Compound & System & Theory & Remark & C_Q(¹⁷O) [MHz] \\
\hline
InGaZnO4 (amorphous, low density, 5.24 g/cm³) & O atom (bonded to 3 In and 1 Ga; to 1 In, 1 Ga and 1 Zn without the defect; 3.68 Å from the defect) at interstitial H (charge -1; as a hydroxyl; nearest metals Zn at 2.6 Å, In at 2.7 Å, In at 2.7 Å, Ga at 3.0 Å and Ga at 3.3 Å) & LAK on r2SCAN geometries & such values missed their lab check; a learned potential made the glass; metals trap two of the electrons, and in HSE06 such forms are almost never as stable as charge +1; includes a lasting rearrangement of the glass & -2.92 \\